Simulation summary

With r²SCAN, we obtain for Al₃Au₂Hf₃Pd [P6̄2m, #189] a DOS(EF) (with SOC) of 0.29 per eV per atom.
With r²SCAN, we obtain for NiZr6N4 [Cmcm] a Ni 3d contribution to N(EF) in states per eV per Ni atom of 0.63, a Zr 4d contribution to N(EF) in states per eV per Zr atom of 0.56 and a N 2p contribution to N(EF) in states per eV per N atom of 0.10.
Calculations on C₆H₆BrCuNO₄ [P2₁/c, #14] with HSE06 yield a calculated lowest direct bandgap of 3.48 eV.
Calculations on Am₂O₂Pb [I4/mmm, #139] with r²SCAN yield a density of states at the Fermi energy of 0.77 per eV per atom.